Calculated properties

r2SCAN+D3(BJ) predicts that orthorhombic lithium uranate (Cmmm, orthorhombic) has an energy of formation of -2.81 eV/atom. In experiments on Li2UO4 (Pnma), the formation enthalpy is -1967.4 kJ/mol (298.15 K, solution calorimetry). HSE06 gives tetragonal strontium trisulfide (P-42_1m, tetragonal) an energy of formation of -1.09 eV/atom. SOGGA gives monoclinic Nb-W-Cu-Al compound NbWCu2Al4 (C2, monoclinic) (remark: doubtful: it includes the strain energy of another functional's geometry) an energy of formation of -0.09 eV/atom. rev-vdW-DF2 predicts that monoclinic Bi4P4S3Se8Te (Pm, monoclinic) has an energy of formation of -0.14 eV/atom. TM predicts that In3Ga4P3As4 (R3m) (remark: doubtful: it includes the strain energy of another functional's geometry) has an energy of formation of -0.22 eV/atom. PBEsol gives orthorhombic P5Sb3Sc10Te2 (Amm2, orthorhombic) an energy of formation of -1.25 eV/atom. RPA@r2SCAN gives monoclinic Al2BNP2 (Cm, monoclinic) an energy of formation of -0.70 eV/atom. PBEsol+D3 predicts that CdIn4Se7 (C2/c) (remark: doubtful: it includes the strain energy of another functional's geometry) has an energy of formation of -0.41 eV/atom. LDA predicts that triclinic C20H13Br2N (P-1, triclinic) (remark: doubtful: it includes the strain energy of another functional's geometry) has an energy of formation of -0.02 eV/atom. MACE-MPA-0 (machine-learned potential) predicts that tetragonal C4MgO4 (I4_1/amd, tetragonal) has an energy of formation of -1.10 eV/atom. PET-OMat-S (machine-learned potential) predicts that trigonal C2Se2Ti3Zr (P3m1, trigonal) has an energy of formation of -1.11 eV/atom. r2SCAN+D3(BJ) predicts that BiTeF (P63mc) has an energy of formation of -1.22 eV/atom.